Within optB88-vdW, HfVB2 in Amm2 is found to have a density of states within about 0.2 eV of the Fermi level of 0.442 states/eV per atom and a mean Fermi velocity of 3.797 10⁵ m/s.
Within HSE06, VMo in Pm-3m is found to have a density of states within about 0.2 eV of the Fermi level of 0.498 states/eV per atom and a mean Fermi velocity of 8.714 10⁵ m/s.